LAK gives Nb4TiC3 [P63/mmc] (at 16 GPa) an average DOS within approximately ±0.4 eV of the Fermi level of 0.593 states/eV per atom.
OFR2 gives Ba2Au6AlTl5 [Pm, monoclinic] an average DOS within approximately ±0.4 eV of the Fermi level of 0.389 states/eV per atom.
GGA-PBEsol predicts that VNiSi [Pnma, orthorhombic] (biaxially strained by -1% in the (010) plane) has an average DOS within approximately ±0.4 eV of the Fermi level of 0.817 states/eV per atom, a ΔE vs. the undeformed cell of 1.645 meV atom⁻¹ and an average of the two in-plane principal stresses (tension taken as positive) of -2.235 GPa.
optB88-vdW gives Ba3Fe2CuO8 [Pmmm, orthorhombic] an average DOS within approximately ±0.4 eV of the Fermi level of 0.297 states/eV per atom, a DOS spin polarization near EF of -33.27 % and a maximum site-projected spin moment of 2.941 μ_B.
r²SCAN predicts that MgHf4TiNi6 [Imm2, orthorhombic] has an average DOS within approximately ±0.4 eV of the Fermi level of 0.703 states/eV per atom.
GGA-PBEsol predicts that Sc3C2Ge [P63/mmc] (-1.5% biaxial strain in the (11-20) plane) has an average DOS within approximately ±0.4 eV of the Fermi level of 0.596 states/eV per atom, a ΔE vs. the undeformed cell of 2.925 meV atom⁻¹ and an average of the two in-plane principal stresses (tension taken as positive) of -2.361 GPa.
r²SCAN gives Ag10Te4SeS [C2, monoclinic] (at 4.5 gigapascals) an average DOS within approximately ±0.4 eV of the Fermi level of 0.341 states/eV per atom.
GGA-PBEsol predicts that Ca4MgZn3Ge4 [Imm2, orthorhombic] (using the Ba4MgZn3Ge4 cell parameters) has an average DOS within approximately ±0.4 eV of the Fermi level of 0.326 states/eV per atom.
GGA-PBEsol predicts that Sb3Te3O [P63/m] (remark: doubtful) has an average DOS within approximately ±0.4 eV of the Fermi level of 0.353 states/eV per atom.
GGA-PBEsol predicts that Cu4S [P-421c] has an average DOS within approximately ±0.4 eV of the Fermi level of 0.231 states/eV per atom and a largest normal-mode wavenumber at the simulation cell's Brillouin-zone center of 298.1 cm^-1.
r²SCAN predicts that Sc2Hf2Pd9Pt3 [Fmm2, orthorhombic] has an average DOS within approximately ±0.4 eV of the Fermi level of 0.456 states/eV per atom and a total energy with respect to the I4/mmm-ordered phase of 3.628 meV atom⁻¹.
rSCAN gives Ga6AlAsSb6 [R3m, rhombohedral] an average DOS within approximately ±0.4 eV of the Fermi level of 0.047 states/eV per atom.
GGA-PBEsol predicts that SrGaP2O8 [C2/m, monoclinic] has an average DOS within approximately ±0.4 eV of the Fermi level of 0.632 states/eV per atom.
GGA-PBEsol predicts that HfCoSi [Pnma, orthorhombic] (applied [001]–[100] shear of +1.8%) has an average DOS within approximately ±0.4 eV of the Fermi level of 0.682 states/eV per atom, a ΔE vs. the undeformed cell of 1.731 meV atom⁻¹ and a tangential stress of 2.146 GPa.
r²SCAN predicts that BeCu2SnSe4 [Ama2, orthorhombic] has an average DOS within approximately ±0.4 eV of the Fermi level of 0.307 states/eV per atom and a total energy with respect to the I-4-ordered phase of 79.05 meV atom⁻¹.
BLYP predicts that ordered Ge2.5Si2.5C [Cm, monoclinic] has an average DOS within approximately ±0.4 eV of the Fermi level of 0.114 states/eV per atom.
GGA-PBEsol predicts that Zr2Cu3Ga [Fmmm, orthorhombic] (using the Zr2Zn3Ga cell parameters) has an average DOS within approximately ±0.4 eV of the Fermi level of 0.847 states/eV per atom.
GGA-PBEsol gives MnIrPt6 [I4/mmm, tetragonal] an average DOS within approximately ±0.4 eV of the Fermi level of 1.053 states/eV per atom and a maximum site-projected spin moment of 3.935 μ_B.
MS0 gives CrZn3 [I4/mmm, tetragonal] (ferromagnetically ordered) an average DOS within approximately ±0.4 eV of the Fermi level of 0.411 states/eV per atom, a DOS spin polarization near EF of -19.48 % and a maximum site-projected spin moment of 3.306 μ_B.
r²SCAN gives HfAlNbN3 [P-3m1, trigonal] (ordered P-3m1 structure with 33% unlike-atom pairs) an average DOS within approximately ±0.4 eV of the Fermi level of 0.246 states/eV per atom and a total energy with respect to the P3m1-ordered phase of 18.03 meV atom⁻¹.
GGA-PBEsol gives MnNi5Cu6 [Immm, orthorhombic] (at 9 gigapascals) an average DOS within approximately ±0.4 eV of the Fermi level of 0.969 states/eV per atom, a DOS spin polarization near EF of -12.54 % and a maximum site-projected spin moment of 3.263 μ_B.
r²SCAN predicts that ordered Sn0.5Ge0.5C2 [P-3m1, trigonal] has an average DOS within approximately ±0.4 eV of the Fermi level of 0.135 states/eV per atom.
r²SCAN predicts that Ca2NbO3 [Immm, orthorhombic] (using the Ca2VO3 cell parameters) (remark: doubtful: a missing or small moment may come from starting with too little spin, or none) has an average DOS within approximately ±0.4 eV of the Fermi level of 0.470 states/eV per atom.
HSE predicts that La2Lu2SiGeO [Cmcm, orthorhombic] has an average DOS within approximately ±0.4 eV of the Fermi level of 0.596 states/eV per atom.
r²SCAN predicts that FePd8Cu2 [C2/m, monoclinic] (ε_biax = +2% in the (001) plane, all other strains zero) has an average DOS within approximately ±0.4 eV of the Fermi level of 0.832 states/eV per atom, a DOS spin polarization near EF of -30.77 %, a maximum site-projected spin moment of 3.659 μ_B, a ΔE vs. the undeformed cell of 13.29 meV atom⁻¹ and an average of the two in-plane principal stresses (tension taken as positive) of 7.105 GPa.
HSE12s predicts that Co5Al6 [Immm, orthorhombic] has an average DOS within approximately ±0.4 eV of the Fermi level of 0.245 states/eV per atom.
r²SCAN predicts that W3TaS6Se2 [P3m1, trigonal] has an average DOS within approximately ±0.4 eV of the Fermi level of 0.179 states/eV per atom.
GGA-PBEsol predicts that σ-Ta2Al [P42/mnm, tetragonal] (ε_biax = +3.6% in the (110) plane, all other strains zero) has an average DOS within approximately ±0.4 eV of the Fermi level of 0.673 states/eV per atom, a ΔE vs. the undeformed cell of 53.91 meV atom⁻¹ and an average of the two in-plane principal stresses (tension taken as positive) of 13.24 GPa.
r²SCAN predicts that TiNb11 [Cmmm, orthorhombic] (uniaxially strained by -1% along [100]) has an average DOS within approximately ±0.4 eV of the Fermi level of 1.409 states/eV per atom.
r²SCAN gives ScMn2Ga5 [I4/mmm, tetragonal] (ferromagnetically ordered) an average DOS within approximately ±0.4 eV of the Fermi level of 0.396 states/eV per atom, a DOS spin polarization near EF of -14.18 % and a maximum site-projected spin moment of 3.049 μ_B.
r²SCAN gives Hf2RuAl3 [P63/mmc, hexagonal] an average DOS within approximately ±0.4 eV of the Fermi level of 0.676 states/eV per atom, a G_Hill of 98.60 GPa, a Young's modulus E in the Hill approximation of 244.1 GPa, an elastic stiffness constant C11 of 264.4 GPa, an elastic stiffness constant C12 of 98.41 GPa and an elastic stiffness constant C13 of 93.39 GPa.
r²SCAN gives La6TiNbBi10 [P-31m, trigonal] an average DOS within approximately ±0.4 eV of the Fermi level of 0.505 states/eV per atom.